Computed values

With PBEsol, we obtain for the band of the Si-O stretch of OH bonded to Si (mixed with the motion of the slab's own bonds; the higher in wavenumber of 2 such; one mode per cell) at the reacting site after the step O-H* + SiMe2(NMe2)2 → O-SiMe2(NMe2)* + HNMe2 on α-cristobalite SiO2(101) with 4.9 single silanols per nm² (1.6 nm² cell) (remark: not checked against measurements; the product may have lower forms; rough, from few k-points) an integrated IR absorption intensity per cell, summed over both in-plane polarisations of 130 km/mol. With PBEsol, we obtain for the band of the twist of GeH2 bonded to two Si (mixed with the wag of GeH2 bonded to two Si; one mode per cell) at the reacting site before the step Cl* + H* → HCl(g) (with one atom from each of two neighbouring top atoms that aren't dimerised (GeH-Cl and GeH-H); each site atom also has an outer H) on otherwise hydrogen-saturated 2×1 silicon (001) surface (slab model with a cell area of 2.4 nm²) (remark: not checked against measurements; rough, from few k-points) an integrated IR absorption intensity per cell, summed over both in-plane polarisations of 22 km/mol. Calculations on the band of the N-H stretch of weakly hydrogen-bonded NH bonded to two Si (one mode per cell) on a-Si3N4 surface (4.3 NH2 nm⁻², 4.3 NH nm⁻²) (slab model with a cell area of 1.2 nm²) with PBEsol (remark: not checked against measurements; one small patch, and a learned potential made the glass; rough, from few k-points) yield an integrated IR absorption intensity per cell, summed over both in-plane polarisations of 520 km/mol.